Calculated properties

Te at the Σ9 symmetric tilt grain boundary with [1-10] tilt axis and (221) habit plane in fcc Cu (on the Cu site under the strongest compression, 1 solute/0.77 nm²) was studied in r²SCAN (remark: this method missed its lab check), where its solute segregation energy, referenced to a substitutional site in bulk Cu (negative values favour segregation) equals 0.14 eV.